Simulation summary

Calculations on Ca3ZrTa3N8 [R-3m] with DFT (r2SCAN) yield an ε′(633 nm) of 6.8 and an optical dielectric constant (imaginary part, 633 nm) of 0.38.
With DFT (r2SCAN), we obtain for CuPt<sub>2</sub>La<sub>2</sub> [Immm] a position of the reflectivity dip of 480 nm and a reflectance at the dip of 43 %.
Calculations on BaRhS<sub>2</sub>O<sub>8</sub> [P-1] with DFT (r2SCAN) yield an O 2p electron count per atom (filled states) of 4.9 and an occupied O 2p band center relative to the valence band maximum of -4.85 eV.
Calculations on Na<sub>2</sub>CuN<sub>4</sub>O<sub>12</sub> [P2<sub>1</sub>/c] with r²SCAN+U yield a magnetic moment per atom of 0.05 Bohr magnetons per atom.
Calculations on RuScH [Pmma] with DFT (r2SCAN) yield a heat of formation of -0.62 eV atom⁻¹.
Calculations on SnCuIr<sub>2</sub> [Fm-3m] with DFT (r2SCAN) yield an Ir 5d projected DOS at the Fermi level (states/eV per Ir atom) of 0.42, a Cu 3d projected DOS at the Fermi level (states/eV per Cu atom) of 0.18, a Sn 5s projected DOS at the Fermi level (states/eV per Sn atom) of 0.011 and a Sn 5p projected DOS at the Fermi level (states/eV per Sn atom) of 0.096.
Calculations on NpMgCsF<sub>6</sub> [Imma] with r²SCAN+U yield a heat of formation of -3.75 eV atom⁻¹.
Calculations on Y3RuAl3Ge2 [P-62m] with DFT (r2SCAN) yield a resistivity–mean free path product along the worst axis of 78.2 ×10⁻¹⁶ Ω m².
With r²SCAN+U, we obtain for CsLiUCl5 [C2/c] a magnetic moment per atom of 0.38 Bohr magnetons per atom.
With DFT (r2SCAN), we obtain for TiV2Co9 [P4/mmm] a position of the reflectivity dip of 480 nm and a reflectance at the dip of 62 %.
With DFT (r2SCAN), we obtain for Cd<sub>2</sub>MgPbF<sub>8</sub> [P2/m] a m<sub>e</sub>* of 0.96 m_0.
With DFT (r2SCAN), we obtain for InZn<sub>2</sub>Ta [P4/mmm] a DOS at the Fermi level of 0.21 per eV per atom.